Simulation summary

At the DFT-r2SCAN level, OsRe5Ti14ScB18 [#38] (partner: Cu(111)) shows a work of adhesion to Cu(111) by r2SCAN of 3.62 J/m² and a wetting ratio with Cu(111) by r2SCAN of 1.15. At the DFT-r2SCAN level, Nb6SnC2P3 [P-6m2] (partner: Cu(111)) shows a work of adhesion to Cu(111) by r2SCAN of 3.56 J/m² and a wetting ratio with Cu(111) by r2SCAN of 1.13. At the DFT-r2SCAN level, Ti2MoB2 [P4/mbm] (partner: Cu(111)) shows a work of adhesion to Cu(111) by r2SCAN of 3.23 J/m² and a wetting ratio with Cu(111) by r2SCAN of 1.03. At the DFT-r2SCAN level, zirconium tantalum gallium carbide (ZrTa2GaC2) [#194] (partner: Cu(111)) shows a work of adhesion to Cu(111) by r2SCAN of 3.91 J/m².